DFT results

DFT-PBEsol gives decohesion at a (0001) layer of molybdenum atoms substituting for cobalt in Co in P6₃/mmc (4.78 Mo atoms/nm² (1 per 4 primitive in-plane cells), charge-neutral supercell, cleavage plane between atomic layers 1.98 Å apart, Mo in the crystal prior to cleavage) a Bader charge of Mo of 0.60 e, a shortest Mo-Co distance of 2.457 Å, a magnetic moment of Mo of 0.35 μB and an expansion normal to the sheet of 0.07 Å.
DFT-r2SCAN gives interstitial O at the coincidence interface of tetragonal MoSi2(110) with Ru(0001) (one impurity atom per 1.24 nm² at the lowest-energy interstitial site, commensurate at 7:19 surface unit cells, relative rotation 4.2°, Ru slab under 1.6% and 1.3% strain) (remark: not checked against measurements; an idealized interface, with no sites tried inside the Ru) a segregation energy from an interstitial site in bulk MoSi2 (negative if bound) of -1.62 eV.
r2SCAN+rVV10 gives one Ir adatom on Ir(111) with substitutional Mg at x = 0.25 in the first atomic layer (remark: this method missed its lab check on metal adatoms; the added element's arrangement is assumed) an adsorption energy from the free atom (negative if bound) of -6.167 eV.
PBE0-D3(BJ)//ωB97X-D3(BJ) gives gaseous MoCl4(OEt) (name: tetrachloro(ethoxo)molybdenum) (remark: not checked against measurements) a vertical ionization energy of 8.77 eV, a vertical electron affinity of 3.00 eV, an adiabatic electron affinity of 3.52 eV and an anion vertical detachment energy of 3.81 eV.
HSE06 on r2SCAN geometries gives an In atom (bonded to 5 O; 3.32 Å from the defect) at interstitial H (charge +1; as a hydroxyl; nearest metals Zn at 2.3 Å, In at 2.5 Å, Zn at 2.6 Å, In at 2.6 Å and In at 2.8 Å) in amorphous phase of In-Ga-Zn-O with 2:2:1 cation stoichiometry (remark: such values missed their lab check, which had only other elements; a learned potential made the glass) a quadrupole coupling C_Q of ¹¹⁵In of -182 MHz.
r2SCAN+rVV10 gives In-substituted Al₀.₆₇Sc₀.₃₃N in the rocksalt structure (In cation-site fraction 8.33%) (σ = 0, single SQS configuration, Al₂₈Sc₁₆In₄N₄₈) an effective coordination number of N of 5.7 and a mean bond length of N of 2.117 Å.
RPBE-D3//r2SCAN+rVV10 predicts that SiH2(NEt2)2 adsorbed on hydroxylated monoclinic HfO2(-111), with 2.3 terminal OH and 2.3 bridging OH per nm² (undissociated, 0.57 molecules/nm²) (remark: not checked against measurements) has an adsorption energy (negative if bound) of -0.94 eV.
LAK + Boltzmann transport with a constant mean free path predicts that intermetallic Hf₃Nb₂Ga₃ in P6₃/mcm (structure optimized with r2SCAN) (remark: the same calculation in r2SCAN missed its lab check; a component's sign depends on the scattering that is assumed) has an ordinary weak-field Hall coefficient at 295 K (negative if electron-like) (field along a) of -8.69 ×10⁻¹⁰ m³/C, an ordinary weak-field Hall coefficient at 295 K (negative if electron-like) (field along c) of -5.45 ×10⁻¹⁰ m³/C and an ordinary weak-field Hall coefficient at 295 K (negative if electron-like) (averaged over directions) of -7.61 ×10⁻¹⁰ m³/C.
r2SCAN with semicore states gives an O atom (bonded to 2 Ga and 1 Zn at 1.88 to 1.98 Å) in amorphous phase of In-Ga-Zn-O with 1:3:2 cation stoichiometry (defect-free, melt-quenched sample 2) (remark: such values missed their lab check; a learned potential made the glass) a quadrupole coupling C_Q of ¹⁷O of 4.53 MHz.
LAK gives NiRhAs (nickel rhodium arsenide) in P4/nmm (structure optimized with r2SCAN) a mean Fermi velocity of 6.55 ×10⁵ m/s.
scalar-relativistic r2SCAN predicts that an isolated neutral Zn–As atom pair (for the lowest-energy unrestricted determinant found) has an expectation value of S² (0.25 Å apart) of 0.75, an expectation value of S² (0.3 Å apart) of 0.75, an expectation value of S² (0.35 Å apart) of 0.75, an expectation value of S² (0.4 Å apart) of 0.75, an expectation value of S² (0.45 Å apart) of 8.75 and an expectation value of S² (0.5 Å apart) of 0.76.
rev-vdW-DF2 predicts that the B_Al point defect in the uppermost plane of the Al-terminated (110) facet of γ-TiAl (4-atom cell indexing) (remark: this method missed its lab check on pure metals) has a substitution energy (B taken from gaseous BH3 minus 3/2 H2, Al returned to solid Al) of -0.04 eV and a segregation energy (from the like site 5.5 Å deep, negative if this site is favored) of -0.51 eV.
scalar-relativistic CCSD(T) gives an isolated pair of neutral As and Pb atoms (lowest electronic state found, head-on collision, by centre-of-mass energy) (remark: not checked against measurements) a distance of closest approach (at 300 eV) of 0.944 Å.
r2SCAN+rVV10 gives one He atom in methyl-terminated OSG (SiCOH) with Me/Si ≈ 0.67 (Si₂₇C₁₈O₄₅H₅₄ cell) (one cell's bottleneck, 13 Si/13 O ring, center 1.48 Å from nearest undisplaced glass atom, min. contact He–H 2.21 Å) (remark: not checked against measurements; the glass is a bond-switching model) a barrier to permeation (highest point of the easiest path through the glass, relative to the free gas) of 0.15 eV, a barrier to diffusion (highest point of the easiest path through the glass, relative to the lowest site) of 0.20 eV and a zero-point correction to the barrier to permeation of 0.03 eV.
HSE06 on r2SCAN+rVV10 geometries gives HfO₂ + 18.8 at.% Nd (cation basis), orthorhombic Pbca, antipolar, with 4.69% of O sites empty to balance the dopant charge (σ = 0, single SQS configuration, Hf₂₆Nd₆O₆₁) (remark: not checked against measurements; the polar phase is strongly distorted; the antipolar phase is strongly distorted) an energy relative to the polar Pca21 phase of 2.1 meV per formula unit.
r2SCAN+rVV10//rev-vdW-DF2 predicts that the reaction SiH3OH* → SiH3* + OH* on W(110) (remark: not checked against measurements) has a reaction energy (each species adsorbed separately) of -0.17 eV.
CCSD(T)//ωB97X-D3(BJ) predicts that the gas-phase dissociative electron attachment e⁻ + PdOCl → PdO⁻ + Cl (remark: not checked against measurements) has a thermochemical threshold energy at 0 K of 1.29 eV.
rev-vdW-DF2//r2SCAN+rVV10 predicts that the reaction SiHCl(g) → SiHCl* (addition to dangling bonds; the Si atom bridges the two sites) at two neighbouring rebonded atoms at a step's foot (bare Si and bare Si) on otherwise H-saturated Si(001)(2×1) containing rebonded SB steps (4.73 nm² simulation cell) (remark: not checked against measurements) has a reaction energy (from the separated reactants to the product) of -3.55 eV.
harmonic transition-state theory on rev-vdW-DF2 gives the reaction Ru(EtCp)2* → Ru(EtCp)* + (EtCp)* on Ru(0001) precovered with 0.6 (EtCp) per nm² (periodic surface cell of 1.59 square nanometres) (remark: this method missed its lab check on clean surfaces' barriers; DFT didn't follow the whole path; may be too fast, as any rise to the separated fragments isn't counted) a log10 of the forward rate constant in s⁻¹ (200 °C) of -0.7, a log10 of the forward rate constant in s⁻¹ (300 °C) of 1.7 and a log10 of the forward rate constant in s⁻¹ (400 °C) of 3.4.
PBEsol on r2SCAN+rVV10 geometries predicts that a short-circuited RuO₂(101)/P4mm-PbZr₀.₅Ti₀.₅O₃(001)/RuO₂(101) heterostructure with O-terminated RuO₂ at both interfaces (11 cation planes thick, ending in PbO, ordered alloy, rutile RuO2 strained to fit the film, single domain) (remark: the same calculation in HSE06 missed its lab check; the electrode is strained by up to 5.5%; an interface reacted) has an electron barrier (interface that the polarization points away from) of 1.57 eV, an electron barrier (interface that the polarization points toward) of 0.83 eV, a hole barrier (interface that the polarization points away from) of 0.83 eV and a hole barrier (interface that the polarization points toward) of 1.57 eV.
PBEsol on HSE06 geometries gives C on O's site next to interstitial H in α-Al2O3 in R-3c (charge 0, spin 1/2, about C1 symmetry, nucleus: O with 4 Al at 1.86 to 1.99 Å, 2.72 Å from the atom with the most spin) an isotropic ¹⁷O hyperfine coupling a of -10.7 MHz, an axial ¹⁷O hyperfine coupling b (A∥ = a + 2b) of -7.01 MHz, a quadrupole coupling eQVzz/h of ¹⁷O of 2.21 MHz and a net spin on the atom (in its Voronoi cell) of 0.043 electrons.
DFT-r2SCAN predicts that wurtzite AlN with Sc on 33.3% of the cation sites ((0001) film at +1% biaxial strain, one quasi-random Al32Sc16N48 cell) (remark: not checked against measurements) has a longitudinal sound speed along c at open circuit of 8.68 km/s.
PBEsol + spin-orbit coupling + Boltzmann transport gives fluorite AuAl2(110) with a flat, clean surface (153 Å² surface supercell) (remark: the same calculation in r2SCAN missed its lab check on pure metals; the bare face reconstructs in this cell) a diffuseness 1 - p of electron scattering (share of drift momentum lost, 0 if specular) of 0.271, an added resistivity times thickness per surface of a thick film (averaged over current directions) of 5.41 μΩ cm nm, an added resistivity times thickness per surface of a thick film (current along [1-10]) of 3.22 μΩ cm nm, an added resistivity times thickness per surface of a thick film (current along [001]) of 7.69 μΩ cm nm, a diffuseness 1 - p of electron scattering (share of drift momentum lost, 0 if specular) (before relaxation) of 0.212 and an added resistivity times thickness per surface of a thick film (if it were fully diffuse) of 19.94 μΩ cm nm.
DLPNO-CCSD(T)/CBS//B3LYP-D4 plus ωB97M-V/SMD solvation gives the wet-etch reaction in which aqueous F⁻ breaks the Si-Si bond of silicon modeled as a Si(SiH₃)F₂-SiH₃ cluster (3 added explicit waters, c(etchant) = 1 mol/L, along the associative path) (remark: this method missed its lab check; no saddle was found, so a constrained structure stands in for it) a Gibbs energy of the second transition state relative to the separated reactants (Si-Si breaks, 25 °C) of 52.8 kJ/mol.